formula	symmetry	system	functional	remark	substitution energy [eV]
tetragonal Ni₂TiHfGe₄	P4mm	zirconium atom occupying a hafnium lattice site (Zr_Hf), 1 in 4	PBEsol	-	-0.3
ScTaGa	P4/nmm	Sn substituting for Ga, 1 in 8	LDA	doubtful: it includes the strain energy of another functional's geometry	0.0
tetragonal MnAg₂GeS₄	I4̄	phosphorus atom occupying a sulfur lattice site (P_S), 1 in 16	PET-OMat-S (machine-learned potential)	-	1.1
cubic NiRuHfSc	F4̄3m	gold atom occupying a ruthenium lattice site (Au_Ru), 1 in 8	HSE06	-	0.9
tetragonal Pt₉Ti₂Zr	P4/mmm	chromium atom occupying a titanium lattice site (Cr_Ti), 1 in 4	PET-OMat-S (machine-learned potential)	-	2.3
hexagonal Pd₁₂Ca	P6/mmm	cobalt atom occupying a palladium lattice site (Co_Pd) (10-fold site), 1 in 36	r²SCAN+rVV10	doubtful: it includes the strain energy of another functional's geometry	-0.1
Ba2MgB2O6	R-3m	Se substituting for O, 1 in 24	PBEsol+D3(BJ)	-	5.1
Hf5Ti2C7	P-1	Ta substituting for Hf (site 3 of 3), 1 in 10	optB88-vdW	doubtful: it includes the strain energy of another functional's geometry	0.3
tetragonal AlPtRuTi	P4mm	scandium atom occupying a titanium lattice site (Sc_Ti), 1 in 8	r2SCAN	-	-0.4
rhombohedral Nb₈Na₃K₃P₅O₃₅	R32	nitrogen atom occupying an oxygen lattice site (N_O) (site 6 of 7), 1 in 35	r2SCAN	-	3.0
rhombohedral LaNa₂KCl₆	R3	lead atom occupying a sodium lattice site (Pb_Na) (site 1 of 2), 1 in 6	HSE06	doubtful: it includes the strain energy of another functional's geometry	3.5
monoclinic Cu₄Ag₅	C2/m	magnesium atom occupying a silver lattice site (Mg_Ag) (site 2 of 3), 1 in 20	PET-OMat-S (machine-learned potential)	-	-0.7
rhombohedral ZnIrSr₂	R3m	lanthanum atom occupying a strontium lattice site (La_Sr) (site 1 of 2), 1 in 14	HSE06	doubtful: it includes the strain energy of another functional's geometry	-0.6
Ti2NbMoSe8	P1	S substituting for Se (site 1 of 4), 1 in 32	PET-OMAD-S (machine-learned potential)	doubtful: it includes the strain energy of another functional's geometry	-0.4
cubic Cu₃AsS₄	P4̄3m	antimony atom occupying an arsenic lattice site (Sb_As), 1 in 4	PET-MAD-S 1.6 (machine-learned potential)	-	-0.3
triclinic Cu₂CaSb₂O₄Se₂	P1̄	arsenic atom occupying a selenium lattice site (As_Se), 1 in 8	HSE06+D3(BJ)	doubtful: this method may have relaxed the cell to another structure than the given one	1.1